Simulation summary

| Formula | Space group | Case | Theory | Result | experiment |
|---|---|---|---|---|---|
| cubic Ni-Al-Sn compound Ni4Al3Sn | Im-3m | - | GGA-PBEsol | Poisson's ratio (Voigt–Reuss–Hill average) 0.322; aggregate compressional wave velocity VP 5.998 km s⁻¹; polycrystalline transverse sound velocity 3.075 km s⁻¹; elastic-constant Debye temperature TD 440.2 K | - |
| zinc-blende ZnS | F-43m | - | HSE06@PBE | calculated VBM–CBM gap 3.39 eV | band gap = 3.54 eV (β, 300 K) |
| Cd2SeTe | R3m | +2% biaxial strain in the (0001) plane | PET-MAD-S 1.6+D3(BJ) (machine-learned potential) | E_strained − E_unstrained 5.103 meV/atom; avg. in-plane stress (+ = tension) 1.307 GPa | - |
| tetragonal ordered Sc0.5Al0.5N | P4/mmm | - | optB86b-vdW | hole effective mass (harmonic mean over directions) 0.288 m₀ | - |
| tetragonal lithium copper molybdenum sulfide Li2Cu2MoS4 | I-42m | - | PET-OMat-S (machine-learned potential) | single-crystal elastic constant C44 22.93 GPa | - |
| tetragonal thallium scandium fluoride TlScF4 | P4/mmm | +2% uniaxial strain along [001] | GGA-PBEsol | avg. transverse strain εT -0.136 % | - |
| cubic BaSrHfTiO6 | F-43m | - | GGA-PBEsol | calculated lowest direct band-gap energy E_dir 2.467 eV | - |
| orthorhombic indium gallium aluminum arsenide InGaAlAs3 | Imm2 | - | MACE-MPA-0 (machine-learned potential) | volume per atom 25.5 Å³ per atom | - |
| orthorhombic potassium lanthanum hafnium oxide KLaHf2O6 | Pmm2 | - | SevenNet-0 (machine-learned potential) | volume per atom 14.1 Å³ per atom | - |
| ZrCrN2 | R-3m | - | MACE-MPA-0 (machine-learned potential) | single-crystal elastic constant C44 117.4 GPa; Poisson's ratio (Voigt–Reuss–Hill average) 0.297; aggregate compressional wave velocity VP 7.242 km s⁻¹; polycrystalline transverse sound velocity 3.894 km s⁻¹; elastic-constant Debye temperature TD 594.6 K | - |
| rhombohedral SnSi5C6 | R3 | -2.25% uniaxial strain along [1-100] | GGA-PBE | calculated VBM–CBM gap 2.17 eV | - |
| Sn2NBr | - | 2D form, -0.8% uniaxial strain in its plane, at right angles to a shortest lattice vector | GGA-PBE | lattice parameter along the a axis 3.690 Å; b 4.704 Å; mean nearest-neighbour (NN) spacing 2.387 Å; vertical distance between the top and bottom atoms 8.642 Å; shortest center-to-vertex distance in the N coordination polyhedron 2.228 Å; longest N bond length in the first coordination shell 2.289 Å | - |